Calculated properties

When monoclinic AuBiS2 in Pm, No. 6 is calculated with r²SCAN+rVV10, the m*_DOS (electrons) is 0.50 m_0, the conduction band effective density of states Nc at 300 K is 8.9e+18 cm^-3, the CB1–CB2 separation is 0.70 eV, the effective mass of holes is 1.0 m_0, the density of states effective mass of holes is 4.7 m_0 and the hole effective density of states (Nv) at 300 K is 2.5e+20 cm^-3.
When AlNpO3 in R-3c is calculated with r2SCAN, the m*_DOS (electrons) is 2.0 m_0, the conduction band effective density of states Nc at 300 K is 7e+19 cm^-3, the energy of the next same-spin conduction band above the lowest conduction band is 0.00 eV, the effective mass of holes is 11 m_0, the density of states effective mass of holes is 11 m_0 and the hole effective density of states (Nv) at 300 K is 9.4e+20 cm^-3.